Task: estimate the r2SCAN+D3(BJ) result for HfMo2O8 in P-3m1 (-3.6% biaxial strain in the (0001) plane).
Answer: softest optical mode frequency at q = 0 (negative if unstable) -53.58 1/cm

Task: estimate the DFT-r2SCAN result for YLaMg in I4mm (+1.12% shear deformation between [110] and [001]).
Answer: softest optical mode frequency at q = 0 (negative if unstable) 47.76 1/cm

Task: estimate the DFT-r2SCAN result for Ru3Nb in P63/mmc.
Answer: softest optical mode frequency at q = 0 (negative if unstable) -82.25 1/cm

Task: estimate the DFT-PBEsol result for NaCa2CsCl6 in R3.
Answer: softest optical mode frequency at q = 0 (negative if unstable) 32.55 1/cm, average electronic part of the relative permittivity 2.762, zero-frequency electronic refractive index (directional average) 1.662 and optical birefringence (extraordinary minus ordinary) -0.006

Q: What does r2SCAN+D3(BJ) give for V2TiMoS8 in Pmm2?
A: The softest optical mode frequency at q = 0 (negative if unstable) is 31.04 1/cm.

Task: estimate the SevenNet-0 (machine-learned potential) result for K2Rb3CsAs2 in P3m1 (under uniaxial strain of +2% in the [0001] direction, other dimensions fixed).
Answer: softest optical mode frequency at q = 0 (negative if unstable) 34.13 1/cm

Q: What does DFT-r2SCAN give for Mo5Ta in Cmmm (+1% (001) biaxial strain)?
A: The softest optical mode frequency at q = 0 (negative if unstable) is 158.6 1/cm.

Task: estimate the vdW-DF-cx result for Sr2SCl2 in R-3m (with the lattice vectors of Sr2SBr2).
Answer: softest optical mode frequency at q = 0 (negative if unstable) 66.24 1/cm

Task: estimate the DFT-PBEsol result for PbZnCu2Se4 in I-4 (at p = 6 GPa).
Answer: softest optical mode frequency at q = 0 (negative if unstable) 43.61 1/cm

Task: estimate the DFT-HSE06 result for WRu2Ga in P4/mmm.
Answer: softest optical mode frequency at q = 0 (negative if unstable) 159.9 1/cm

Q: What does DFT-PBEsol give for hexagonal LiO in P63/mmc (-0.8% biaxial strain in the (10-10) plane)?
A: The softest optical mode frequency at q = 0 (negative if unstable) is 132.1 1/cm, the lattice thermal conductivity at 300 K, averaged over x, y and z is 6.499 W m⁻¹ K⁻¹, the lattice contribution to the thermal conductivity normal to the c axis at 300 K is 7.130 W m⁻¹ K⁻¹, the κL,c(300 K) is 5.238 W m⁻¹ K⁻¹ and the average lattice thermal conductivity of the isotopically pure crystal at 300 K is 6.563 W m⁻¹ K⁻¹.

Q: What does DFT-r2SCAN give for K3Ca2F7 in I4/mmm?
A: The softest optical mode frequency at q = 0 (negative if unstable) is -38.38 1/cm, the average electronic part of the relative permittivity is 1.951, the zero-frequency electronic refractive index (directional average) is 1.397 and the optical birefringence (extraordinary minus ordinary) is 0.003.